First-principles data

GGA-PBEsol run on hcp-Hf symmetric tilt GB, GB plane (20-25), tilt axis [1-210] (remark: the same calculation in r2SCAN missed its lab check; a lower structure may exist) finished: grain boundary energy = 0.669 J/m²